First-principles data

Within r2SCAN, an In atom (bonded to 6 O; 3.67 Å from the defect) at an O vacancy (charge +2; the missing O was bonded to 3 In and 1 Zn; nearest metals In at 2.1 Å, Zn at 2.2 Å, In at 2.4 Å, In at 2.9 Å and Ga at 3.0 Å) in a-InGaZnO4 (remark: such values missed their lab check, which had only other elements; a learned potential made the glass) is found to have a C_Q(¹¹⁵In) of 315 MHz and an EFG asymmetry parameter η of 0.51.

An In atom (bonded to 4 O at 2.03 to 2.14 Å) in amorphous In2O3 (defect-free, quenched sample 3) was studied in HSE06 on r2SCAN geometries (remark: such values missed their lab check, which had only other elements; a learned potential made the glass), where its C_Q(¹¹⁵In) equals -325 MHz.

Within HSE06 on r2SCAN geometries, an In atom (bonded to 5 O; 2.68 Å from the defect) at an O vacancy holding two H (charge +2; as one H on metal and a hydroxyl; the missing O was bonded to 2 In and 2 Zn; nearest metals In at 2.0 Å, Zn at 2.2 Å, In at 2.4 Å, Zn at 2.7 Å and Zn at 3.1 Å) in amorphous 3:1:1 indium-gallium-zinc oxide (remark: such values missed their lab check, which had only other elements; a learned potential made the glass) is found to have a C_Q(¹¹⁵In) of 253 MHz.

Within LAK on r2SCAN geometries, an In atom (bonded to 6 O at 2.13 to 2.34 Å) in amorphous 2:1:1 indium-gallium-zinc oxide (defect-free quenched configuration #3) (remark: such values missed their lab check, which had only other elements; a learned potential made the glass) is found to have a C_Q(¹¹⁵In) of 195 MHz.